Simulation summary

When AlI3 adsorbed on Al/Ni-terminated NiAl(110) precovered with 7.5 Cl per nm² (0.94 nm² cell) is calculated with optB88-vdW//rev-vdW-DF2 (remark: the same calculation in rev-vdW-DF2 missed its lab check on clean surfaces; it may split as it lands), the adsorption energy (negative if bound) is -1.31 eV.
We ran PBEsol + Landauer transport on Mn at the grain boundary of a Σ5 (001) twist bicrystal of fcc Cu (substitutional (Cu replaced), solute loading 3.13 atoms per nm²) (remark: the same calculation in r2SCAN missed its lab check on pure metals' clean boundaries; what a magnetic solute adds depends strongly on the functional; may not be converged) and found that its specific resistance of one spin channel alone (spin up) is 0.331 fΩ m² and its specific resistance of one spin channel alone (spin down) is 0.798 fΩ m².
We ran RPBE//rev-vdW-DF2 on the elementary step cyclo[C(CH3)(SiI)CHCHCHCH]* → cyclo[C(CH3)(Si)CHCHCHCH]* + I* on Si-terminated HfSi (210), axes b < c < a (remark: no saddle, as the path falls straight to the products) and found that its energy of the proposed path's top above the adsorbed reactant is 0.21 eV.
When the band of the bend of CH bonded to two C (mixed with the C-O stretch of O bonded to C and Ir; the higher in wavenumber of 2 such; 2 modes per cell) at the reacting site after the step Si-H* + Ir(acac)3 → Si-Ir(acac)2* + Hacac on Si(100)-(2×1), with one H on each dimer atom (1.2 nm² cell) is calculated with r2SCAN+rVV10 (remark: the product may have lower forms), the harmonic wavenumber (intensity-weighted mean) is 1215 cm-1 and the harmonic wavenumber with D in place of H is 955 cm-1.
When the reaction O-H* + SiMe2(OMe)2 → O-SiMe2(OMe)* + MeOH (first ligand exchange) on α-cristobalite SiO2(101) with 4.9 single silanols per nm² (1.63 nm² cell) is calculated with r2SCAN+rVV10, the zero-point correction to the activation barrier (from the adsorbed state) is -0.13 eV, the zero-point correction to the transition-state energy (relative to the separated reactants) is -0.12 eV, the zero-point correction to the adsorption energy before reaction is 0.01 eV and the zero-point correction to the reaction energy (from the separated reactants to the separated products) is 0.01 eV.
When the dissociation of adsorbed CH3CH2I into adsorbed CH3CHI and H on Mo(110) with 1.7 preadsorbed ethylbenzene molecules per nm² (1.75 nm² cell, PhEt: ethylbenzene) is calculated with rev-vdW-DF2 (remark: this method missed its lab check on clean surfaces' barriers; the barrier may be far too high, as the path may not begin at the reactant's lowest pose; the layer rearranges into a higher form than its reference, and a lower one may exist; the search may have missed a lower arrangement of the layer; the path may rise further; only an estimate, as no saddle converged; further bonds break past the saddle; the top lies below the separated reactants or products), the activation barrier from the adsorbed reactant is 0.52 eV.
When a Ga atom (bonded to 4 O at 1.81 to 1.88 Å) in amorphous In-Ga-Zn oxide (In:Ga:Zn = 2:1:3) (defect-free, quenched sample 5) is calculated with r2SCAN with semicore states (remark: such values missed their lab check; a learned potential made the glass), the quadrupole coupling C_Q of ⁷¹Ga is -20.1 MHz.
When an extra Ag atom in amorphous Al2O3 (charge +1, mean over cells) is calculated with r2SCAN meta-GGA (remark: a learned potential made the glass), the Bader charge of Ag (at the transition state of migration) is 0.50 e, the net spin moment (at the transition state of migration) is 0.0 μB, the distance from Ag to its nearest atom (at the transition state of migration) is 2.09 Å and the strain energy of the glass (at the transition state of migration) is 2.08 eV.
We ran r2SCAN meta-GGA on a Hf–vacancy defect pair (Hf(Si)–V(N)) in β-N4Si3 (3-coordinate N site, mean N–Si bond length 1.73 Å, spin-only moments 0 μB (charge +3) and 1 μB (charge +2), charge +2 in a higher-lying local minimum) (remark: one charge is never the lowest (negative U); one charge would lose its carrier to a band; such values missed their lab check) and found that its relaxation energy (charge +2, from the geometry of charge +3) is 1.82 eV.
When an O atom (bonded to 3 In and 1 Zn; 3.83 Å from the defect) at interstitial H (charge -1; as a hydroxyl; nearest metals In at 2.4 Å, In at 2.6 Å, Zn at 2.7 Å, Zn at 2.7 Å and In at 2.8 Å) in amorphous indium-zinc oxide (2:1 In:Zn) is calculated with LAK on r2SCAN geometries (remark: such values missed their lab check; a learned potential made the glass; it may ionize in a larger cell; metals trap two of the electrons, and in HSE06 such forms are almost never as stable as charge +1), the quadrupole coupling C_Q of ¹⁷O is 2.03 MHz.
When an Al–Zr defect pair (Al(Y)–Zr(Y)) in C-type O3Y2 (most stable geometry for each charge state) is calculated with DD-r2SCAN (remark: not checked against measurements), the lowest principal value of the elastic dipole (positive if it expands the crystal) (charge +1, Fermi level at the valence band top) is -25.5 eV, the middle principal value of the elastic dipole (positive if it expands the crystal) (charge +1, Fermi level at the valence band top) is -12.6 eV and the highest principal value of the elastic dipole (positive if it expands the crystal) (charge +1, Fermi level at the valence band top) is -8.4 eV.
When the band of the C-C stretch of CH bonded to two C and Ru (mixed with the bend of CH bonded to two C and two Ru; the 2nd highest in wavenumber of 4 such; one mode per cell) at the reacting site after the step RuCp2 → C10H9Ru* + H* (RuCp2 dissociates at a C-H bond of a ring) on bare Ru(0001) (1.0 nm² cell) is calculated with DFT (PBEsol) (remark: not checked against measurements; the product may have lower forms), the infrared intensity (per cell, field normal to the surface) is 1.9 km/mol.
We ran PBEsol on r2SCAN+rVV10 geometries on an MFM capacitor at V = 0 (film: Pca21 Hf0.5Zr0.5O2 (001), both electrodes: TiN (111) with Ti termination) (8 cation planes, ordered alloy model, TiN in the rock-salt structure strained to fit the film, abrupt interfaces with a single polar domain, P counted from cubic fluorite, top-interface first electrode plane with its metal swapped for Nb, polarized toward the top interface) (remark: the same calculation in HSE06 missed its lab check) and found that its electron barrier (interface that the polarization points away from) is 0.84 eV, its electron barrier (interface that the polarization points toward) is 1.60 eV, its hole barrier (interface that the polarization points away from) is 3.22 eV and its hole barrier (interface that the polarization points toward) is 2.46 eV.
When the reaction Sc(cyclo[CCHCHCHCH])* → Sc* + cyclo[CCHCHCHCH]* on Sc/Si-terminated ScSi(010) (axes c < a < b) is calculated with RPBE//rev-vdW-DF2 (remark: the saddle has no imaginary mode on a rigid slab; DFT didn't follow the whole path), the activation barrier from the adsorbed reactant is 1.77 eV.
When the aqueous cleavage of the Ga-O bond of GaF2(H2O)-OGa(OH)2(H2O) (a cluster model of Ga2O3) by HF with H3O⁺ (3 further explicit waters, etchant at 1 mol/L, its parts already together, a path on which the metal first binds the new group) is calculated with PBE0-D3(BJ)/SMD//B3LYP-D4 (remark: this method missed its lab check; the metal has fewer neighbors than in many solids, so may react far more easily than its film; the metal may hold too few waters; ωB97M-V's barriers on metals are below measured ones; forms with a further bridge, which can be much lower, were left out), the Gibbs energy barrier at 25 °C (largest rise from the reactants or any minimum reached first) is 42.9 kJ/mol and the log10 of the Eyring rate per bond in s⁻¹ (25 °C, 1 mol/L of preassociated etchant) is 5.3.
We ran RPBE//r2SCAN+rVV10 on the etch step (*Ge)2GeBr2 + H2O(g) → (*Ge)GeBr2(OH) + *GeH (H2O breaking the Ge-Ge back bond; once the site has reacted with 1 Br2) on Ge(111) terminated with one Br per outermost Ge atom (simulation cell with a 1.25 nm² cross-section parallel to the surface) (remark: r2SCAN+rVV10 missed its lab check on barriers; a barrierless path may exist; a higher saddle may lie on the way; an adsorbed atom starts beneath the surface; includes the strain of a crowded layer; other bonds change too; the saddle covers only a later part of the step; the saddle covers only part of the step) and found that its reverse barrier is 1.38 eV.